DFT results

Task: estimate the PBEsol ΔSCF on r²SCAN+rVV10 geometries result for a C atom (bonded to 2 H, C and S) of intact adsorbed HexSH on hydroxylated anatase TiO2(001), with 4.7 terminal OH per nm² (coverage 0.78 per nm²) (remark: its lab check passed, but had no case like this; the real surface's full reconstruction is left out).
Answer: EB(C 1s) (adsorbate-free surface E_vac = 0, calibrated to one experimental line) 290.88 eV

Q: What does PBEsol ΔSCF on r²SCAN+rVV10 geometries give for a C atom (bonded to 2 H, N and C; C-N 1.48 Å, C-C 1.52 Å) of intact adsorbed Hf(NEtMe)4 on fluorinated m-HfO₂(1̄11) at a coverage of 18.3 F atoms nm⁻² (adsorption density 0.76 nm⁻²) (remark: its lab check passed, but had no case like this; the surface is metastable, as it has a lower form; a bond of the surface opens)?
A: The EB(C 1s) (adsorbate-free surface E_vac = 0, calibrated to one experimental line) is 292.34 eV.